compound, case, functional, remark, result
HfCl4 adsorbed on the clean m-HfO2(-111) surface, "adsorbed without dissociation, 0.76/nm²", rev-vdW-DF2//r2SCAN+rVV10, "not checked against measurements; partly dissociated, with a bond stretched by over 18%", adsorption energy (negative if bound) -2.89 eV
Al(acac)I2 adsorbed on Al-terminated θ-CuAl2(001), acac: acetylacetonate, r2SCAN+rVV10//rev-vdW-DF2, the same calculation in rev-vdW-DF2 missed its lab check; an adsorbate has partly split, "adsorption energy E_ads (negative = bound) -2.29 eV; formation energy relative to Al(s), CH4(g), H2O(g), HI(g) and H2(g) -0.42 eV"